{"formula": "monoclinic Sc₆Ge₂AsTe₃", "sg": "C2/m, #12", "xc": "r2SCAN", "R(450 nm) [%]": 39, "R(550 nm) [%]": 38, "R(633 nm) [%]": 43, "R(650 nm) [%]": 44}
{"formula": "Ti6Fe5Ru", "sg": "Immm", "xc": "r2SCAN", "R(450 nm) [%]": 61, "R(550 nm) [%]": 59, "R(633 nm) [%]": 59, "R(650 nm) [%]": 58}
{"formula": "monoclinic V₄Ru₅Ir intermetallic", "sg": "C2/m, #12", "xc": "r2SCAN", "R(450 nm) [%]": 68, "R(550 nm) [%]": 65, "R(633 nm) [%]": 66, "R(650 nm) [%]": 66}
{"formula": "CaNi5Al7", "sg": "Imm2", "xc": "r2SCAN", "R(450 nm) [%]": 46, "R(550 nm) [%]": 48, "R(633 nm) [%]": 55, "R(650 nm) [%]": 57}